Calculated properties

With rev-vdW-DF2, we obtain for the TS geometry for migration of atomic hydrogen into the CoSi₂(111) surface terminated by Si (2.0 H atoms per nm², between the lowest-energy site up to 2.58 Å below the surface and the lowest-energy site 2.58–5.16 Å below it) a vertical offset of H above the highest atoms of the clean substrate of -3.81 Å, a r(H–nearest Si) of 1.65 Å, a r(H–nearest Co) of 1.77 Å and a partial charge on H from Bader analysis of -0.55 e.

With rev-vdW-DF2, we obtain for the TS geometry for migration of atomic hydrogen into the RuAl(100) surface terminated by Al (1.4 H atoms per nm², between the lowest-energy site up to 2.15 Å below the surface and the lowest-energy site 2.15–4.3 Å below it) a vertical offset of H above the highest atoms of the clean substrate of -3.10 Å, a r(H–nearest Ru) of 1.68 Å, a r(H–nearest Al) of 1.77 Å and a partial charge on H from Bader analysis of -0.55 e.

With rev-vdW-DF2, we obtain for atomic H on the stepped Mo(321) surface (hydrogen in the energetically favored site, area density 1.8 nm⁻²) a vertical offset of H above the highest atoms of the clean substrate of 1.37 Å, a r(H–nearest Mo) of 1.90 Å and a partial charge on H from Bader analysis of -0.44 e.

With rev-vdW-DF2, we obtain for the hydrogen atom adsorbed on the (100) surface of copper (hydrogen in the energetically favored site, area density 1.7 nm⁻²) a vertical offset of H above the highest atoms of the clean substrate of 0.64 Å, a r(H–nearest Cu) of 1.87 Å and a partial charge on H from Bader analysis of -0.25 e.

With rev-vdW-DF2, we obtain for the transition state for diffusion of H into the stepped Ir(211) surface (1.4 H atoms per nm², between the lowest-energy site up to 2.15 Å below the surface and the lowest-energy site 2.15–4.3 Å below it) a vertical offset of H above the highest atoms of the clean substrate of -2.63 Å, a r(H–nearest Ir) of 1.72 Å and a partial charge on H from Bader analysis of -0.09 e.

With rev-vdW-DF2, we obtain for H absorbed interstitially just beneath the Al₃Sc(111) surface with Al/Sc termination (H coverage of 1.1 atoms/nm², most favorable site at most 2.15 Å beneath the surface) a vertical offset of H above the highest atoms of the clean substrate of -1.28 Å, a r(H–nearest Al) of 1.86 Å, a r(H–nearest Sc) of 2.06 Å and a partial charge on H from Bader analysis of -0.93 e.

Calculations on the hydrogen atom adsorbed on the Co/Si termination of CoSi(100) (weakest-bound H at 10.3 atoms/nm² (8/cell), most stable site, others still adsorbed) with rev-vdW-DF2 (remark: metastable, as a structure with two adatoms bonded lies lower) yield a vertical offset of H above the highest atoms of the clean substrate of 1.32 Å, a r(H–nearest Co) of 1.49 Å, a shortest distance from the H atom to another H atom of 1.89 Å, a distance between H and its nearest H neighbour in the adsorbed layer of 1.89 Å and a partial charge on H from Bader analysis of -0.12 e.

With rev-vdW-DF2, we obtain for Nb(110) with H at the transition state for inward diffusion (1.6 × 10¹⁴ H atoms/cm², between the preferred adsorption site and the preferred site up to 2.15 Å below the surface) a vertical offset of H above the highest atoms of the clean substrate of -1.23 Å, a r(H–nearest Nb) of 1.84 Å and a partial charge on H from Bader analysis of -0.58 e.

Calculations on H-substituted Rh(111) (one host atom replaced in the top layer) (H sits at the side of the vacancy, whose formation is included) with rev-vdW-DF2 yield a vertical offset of H above the highest atoms of the clean substrate of 0.82 Å, a H off-centering distance of 1.78 Å, a r(H–nearest Rh) of 1.76 Å, a partial charge on H from Bader analysis of -0.14 e and a largest shift in a host atom's position of 0.04 Å.